DFT results

Compound; Symmetry; Case; Functional; Remark; Result
ionization equilibrium H3NSO3 ⇌ H⁺ + H2NSO3⁻ (aqueous); -; ligand, in any protonation state: sulfamate; r²SCAN-D4/SMD//B3LYP-D4 with 12 explicit outer waters; the method's mean absolute error on like measurements is 2.0 log units; pKa at 25 °C 1.0
the third intermediate in the aqueous cleavage of the Sn-O bond of Sn(CH3)(OH)2-OSn(OH)2CH3 (a cluster model of a tin-oxo resist) by two HF; -; "3 further explicit waters, etchant at 1 mol/L, its parts already together, a path on which the metal first binds the new group; at this point: with the bond whole and a new group other than water on the metal"; B3LYP-D4/C-PCM; -; Sn-O distance (bond to the leaving group) 1.990 Å
amorphous indium gallium zinc oxide with an atomic ratio of In:Ga:Zn = 4:2:3; -; "O atom (neighbours Ga at 1.87 Å (which has 3 O), Zn at 2.07 Å (5 O), In at 2.12 Å (6 O), In at 2.31 Å (6 O); 3.12 Å from the defect) at an O vacancy (charge +1; the missing O was bonded to 1 In, 1 Ga and 1 Zn; nearest metals Ga at 1.9 Å, Zn at 2.3 Å, In at 2.6 Å, Zn at 3.0 Å and In at 3.5 Å)"; r2SCAN; "not checked against measurements; a learned potential made the glass; it may ionize in a larger cell; this form is never the stable one in HSE06"; "isotropic ¹⁷O hyperfine coupling -44.6 MHz; principal ¹⁷O hyperfine value (smallest in size) -34.9 MHz; principal ¹⁷O hyperfine value (middle in size) -35.3 MHz; principal ¹⁷O hyperfine value (largest in size) -63.6 MHz"
MnP-type nickel monosilicide; Pnma; B-on-Si substitution; PBEsol; not checked against measurements; "lowest principal value of the elastic dipole (positive if it expands the crystal) -10.5 eV; middle principal value of the elastic dipole (positive if it expands the crystal) -8.2 eV; highest principal value of the elastic dipole (positive if it expands the crystal) -5.0 eV"
HfSiO4; I41/amd; vacancy of O, charge -1, spin 1/2, about Cs symmetry, nucleus: O with 1 Si at 1.62 Å and 2 Hf at 2.10 to 2.24 Å, 2.24 Å from the atom with the most spin, mean of 2 alike; HSE06; this charge is never the stable one; "isotropic ¹⁷O hyperfine coupling a -11.7 MHz; axial ¹⁷O hyperfine coupling b (A∥ = a + 2b) -3.88 MHz; quadrupole coupling eQVzz/h of ¹⁷O -3.07 MHz; field-gradient asymmetry η 0.82; net spin on the atom (in its Voronoi cell) 0.040 electrons; net s spin on the atom (in its PAW sphere) 0.001 electrons"
a-InGaZnO4 obtained at a quenching rate of 3 K ps⁻¹; -; O atom (bonded to 1 In, 1 Ga and 1 Zn at 1.80 to 2.16 Å), non-defective cell, melt-quench realization 1; LAK on r²SCAN geometries; "such values missed their lab check; a learned potential made the glass"; quadrupole coupling C_Q of ¹⁷O 4.37 MHz
bulk AlF3; R-3c; etch reaction AlF3(s) + CH3SH(g) → AlF2(SCH3)(g) + HF(g); rev-vdW-DF2//r²SCAN+rVV10; only r2SCAN+rVV10 has a lab check's verdict; overall reaction energy per atom removed 3.53 eV
SiClI2 adsorbed on Co/Si-terminated CoSi2(110); -; -; r²SCAN+rVV10//rev-vdW-DF2; "the same calculation in rev-vdW-DF2 missed its lab check; some starts fell apart, so it may be short-lived"; formation energy (against HCl(g), SiH4(g), HI(g) and H2(g)) -4.10 eV
alpha-germanium; -; Br substitutional, charge state +1; HSE06; "rough, as its electronic state depends on the k-points; rough, as an atom is too loosely held to be harmonic"; stretching force constant between Br and Ge (the 4 nearest Ge) 0.7 eV/Å²
the aqueous equilibrium [Cu(C3H4N2)(H2O)2]⁺ + C3H4N2 ⇌ [Cu(C3H4N2)2]⁺ + 2 H2O; -; ligand, in any protonation state: imidazole; ωB97M-V/SMD//B3LYP-D4 with 12 explicit outer waters plus a DLPNO-CCSD(T) correction found without them; "the same calculation in ωB97M-V/SMD missed its lab check; the method's mean absolute error on like measurements is 2.3 log units; a structure keeps a stray imaginary mode"; log10 of the binding constant at 25 °C 7.9
monoclinic hafnium dioxide; P2_1/c; P-on-O substitution, O site, CN = 3 (Hf), d_avg = 2.08 Å, M = 1 μB (q = +2), 0 μB (q = +1), metastable at q = +1; DD-r²SCAN; "it has rearranged away from the named sites; one charge is never the lowest (negative U)"; "mass-weighted displacement ΔQ between the charge states (+2/+1) 2.38 amu^½ Å; largest displacement of an atom between the charge states (+2/+1) 0.19 Å"
Rh(CH2CHCH2)3 adsorbed on the Rh(111) surface precovered with 5.7 × 10^14 CO/cm²; -; A = 1.57 nm²; rev-vdW-DF2; -; "net Bader charge on the adsorbate 0.65 e; work function change on adsorption -2.10 eV; highest harmonic wavenumber of the adsorbate 3134 cm-1"
aqueous [AlBr(H2O)5]²⁺; -; octahedral, singlet; ωB97M-V/SMD//B3LYP-D4 with no outer waters; -; "Wiberg bond order from Al to Br 0.73; lowest Wiberg bond order from Al to water 0.35; highest Wiberg bond order from Al to water 0.37"
β-gallia; C2/m; As-on-O substitution, 3-coordinated O site shared by two Ga tetrahedra, net charge -1, arsenic shifted off the lattice site, phonon–carrier scattering omitted, N_defect = 1×10^20 cm^-3; PBEsol (partly with r²SCAN force constants) + T-matrix and Boltzmann transport; "the same calculation in r2SCAN missed its lab check on dopants that give free carriers; the defect's scattering is probably a little low"; "mean phonon-defect scattering rate from the force-constant change alone (1.5 THz) 6.9 ns⁻¹; mean phonon-defect scattering rate from the force-constant change alone (2 THz) 43 ns⁻¹; mean phonon-defect scattering rate from the force-constant change alone (3 THz) 110 ns⁻¹; mean phonon-defect scattering rate from the force-constant change alone (4 THz) 110 ns⁻¹; mean phonon-defect scattering rate from the force-constant change alone (6 THz) 110 ns⁻¹"
the gas-phase ion-pair formation e⁻ + HfCpMe2 → HfMe2⁺ + Cp⁻ + e⁻; -; -; ωB97M-V//ωB97X-D3(BJ); not checked against measurements; thermochemical threshold energy at 0 K 9.09 eV
AlOCl⁺ formation from gas-phase AlOCl2 (e⁻ + AlOCl2 → AlOCl⁺ + Cl + 2e⁻); -; -; PBE0-D3(BJ)//ωB97X-D3(BJ); not checked against measurements; thermochemical threshold energy at 0 K 13.18 eV
native copper oxide, modeled as Cu2O(100) with 5.6 bridging OH groups per nm², versus amorphous SiO2 with 4.1 OH groups per nm²; -; "initial uptake of HfCl4 after the inhibitor trimethoxy(propyl)silane (100 Pa; a layer with a one-molecule gap in each cell wherever it stays), precursor pressure at the surface 10 Pa"; transition-state theory on rev-vdW-DF2//r²SCAN+rVV10 (no better than guessing on published processes); "this method missed its lab check on sticking probabilities; first steps on ideal surfaces, not a film's selectivity; one patch of a glass that a learned potential made; the slab has a lower form; this approach missed its lab check on selectivity"; "log10 of the uptake rate on oxidised Cu over that on SiO2 (150 °C) 0.0; log10 of the uptake rate on oxidised Cu over that on SiO2 (250 °C) 0.3; log10 of the uptake rate on oxidised Cu over that on SiO2 (350 °C) 0.7"
an N vacancy in a stack of amorphous Al2O3 between TaN(001) electrodes; -; in the electrode's outer plane at interface 1, at a site bonded to 1 Al + 5 Ta, 8.0×10¹³ per cm²; r2SCAN; "one site in one model; includes a wider rearrangement of the stack; not checked against measurements"; formation energy at the electrode's Fermi level (against N2 molecules) 2.79 eV
Cu2O(100) with 5.6 bridging OH/nm² (model of native copper oxide); -; "reaction [C4H9O3P]H* + Ru(EtCp)2 → [C4H9O3P]Ru(EtCp)* + EtCpH (Ru(EtCp)2 = bis(ethylcyclopentadienyl)ruthenium) at a full inhibitor layer of butylphosphonic acid (bound by BuPO3H2 + OH* → PC4H10O3* + H2O; 5.6 per nm²), supercell area of 1.43 nm²"; r²SCAN+rVV10; "not checked against measurements; a surface atom is drawn up, over an unknown barrier; from a constrained structure, not a true saddle"; transition-state energy (relative to the separated reactants) 8.02 eV
(CH3)3CNH2* dissociation to CH3C(CH2)(CH3)NH2* and H* on the Mo/N termination of β-Mo2N(001); -; -; rev-vdW-DF2; -; "C-H distance in the transition state (breaking bond) 1.53 Å; magnitude of the transition state's imaginary frequency (rigid slab) 1020 cm-1; net Bader charge on the adsorbate in the transition state -0.32 e; zero-point correction to the forward barrier -0.15 eV"
HfF4(100) slab; -; ligand transfer F* + SOCl2 → Cl* + SOFCl, which hands Cl to a top Hf atom (originally bonded to 6 F), cell area 1.52 nm²; ωB97M-V//r²SCAN+rVV10; not checked against measurements; "adsorption energy before reaction (negative if bound) -1.33 eV; reaction energy (from the separated reactants to the separated products) 0.07 eV; reaction energy (from the separated reactants to the adsorbed products, before desorption) -0.41 eV; desorption energy of the gaseous product 0.47 eV"
one Sc atom on suspended single-layer 1H-WS2 containing one W vacancy; -; adsorption configuration, supercell of 80 atoms excluding the adatom; r²SCAN+rVV10; -; "highest filled level relative to the vacuum (on the atom's side) -5.77 eV; lowest empty level relative to the vacuum (on the atom's side) -5.49 eV"
Zn_i in amorphous SiO2; -; total charge 0, sample mean over the set of cells; r2SCAN; a learned potential made the glass; "Bader charge of Zn (at the transition state of migration) 0.13 e; net spin moment (at the transition state of migration) 0 μB; distance from Zn to its nearest atom (at the transition state of migration) 2.58 Å; strain energy of the glass (at the transition state of migration) 0.35 eV"
amorphous SiO2 with 4.1 OH per nm², carrying the product of O-H* + MoCp2H2 → O-MoH(C5H5)2* + H2; -; H2 adsorbed, supercell area of 1.45 nm²; rev-vdW-DF2//r²SCAN+rVV10; "not checked against measurements; one patch of a glass that a learned potential made; the precursor's own reaction is doubtful; the slab has a lower form"; molecular adsorption energy (negative if bound) -0.14 eV
splitting of a free MoBr3 molecule into neutral MoBr2 and Br fragments; -; -; PBE0-D3(BJ)//ωB97X-D3(BJ); not checked against measurements; bond dissociation energy at 0 K 3.33 eV
clean InN(10-10) surface; -; reaction Si (adatom) + In (top layer) → Si (top layer) + In (adatom) (an adatom's exchange into the top layer), surface supercell of 1.61 nm²; r²SCAN+rVV10; "a carrier lies partly on the slab's underside; its electronic state is in doubt"; zero-point correction to the activation barrier (from an intermediate) -0.03 eV
bare wurtzite ZnO(10-10); -; reaction Zn(acnac)* + Hacnac(g) → Zn(acnac)2* + H* (on O) (acnac = 4-iminopent-2-en-2-olate) at a top Zn atom (originally bonded to 3 O), 1.34 nm² cell; ωB97M-V//r²SCAN+rVV10; "not checked against measurements; a state may be metastable; crowded by its periodic images"; reaction energy of the ligand's uptake -2.17 eV
gaseous Al(CH3O)(CH3)2; -; N2 bath gas at 100 Pa, reactant at 10 Pa; unimolecular rate theory on r²SCAN-D4//PBE0-D3(BJ); the same calculation in ωB97M-V missed its lab check on main-group rates; "log10 of the total one-step unimolecular decomposition rate in s⁻¹ (100 °C) -15.1; log10 of the total one-step unimolecular decomposition rate in s⁻¹ (200 °C) -8.2; log10 of the total one-step unimolecular decomposition rate in s⁻¹ (300 °C) -4.1; log10 of the total one-step unimolecular decomposition rate in s⁻¹ (400 °C) -1.5; temperature at which the total one-step unimolecular decomposition rate reaches 0.01 s⁻¹ 380 °C"
In-site Al with added H close to the a-HfO2/a-In3GaZn2O8 interface; -; 1.5 Å from interface 1 on the amorphous In3GaZn2O8 side; HISS; "one site in one model; not checked against measurements"; binding energy (positive if bound) relative to a free H atom (charge 0 before and after) -0.36 eV
amorphous Al2O3 surface bearing 7.2 OH groups per nm²; -; reaction Hf(OtBu)4 → Hf(OtBu)3* + OtBu* (Hf(OtBu)4 = tetrakis(tert-butoxo)hafnium), supercell area of 2.22 nm²; optB88-vdW//r²SCAN+rVV10; "not checked against measurements; one patch of a glass that a learned potential made; other bonds change too; the slab has a lower form"; reaction energy (from the separated reactants to the adsorbed products, with the surface annealed) -2.16 eV
gas-phase reaction MoCpH(CO)3 + NH3 → MoH(NH2)(CO)3 + CpH; -; -; PBE0-D3(BJ); -; "magnitude of the transition state's imaginary frequency 564 cm-1; N-H distance in the transition state (breaking bond) 1.578 Å; Mo-C distance in the transition state (breaking bond) 3.170 Å; C-H distance in the transition state (forming bond) 1.203 Å; Mo-N distance in the transition state (forming bond) 2.151 Å"
the gas-phase ion-pair formation e⁻ + Mo(EtCp)(CO)2(NO) → Mo(EtCp)(CO)2⁺ (rearranged) + NO⁻ + e⁻; -; -; ωB97M-V//ωB97X-D3(BJ); "not checked against measurements; far from the other functionals; a ground state's spin is unsure"; thermochemical threshold energy at 0 K 9.54 eV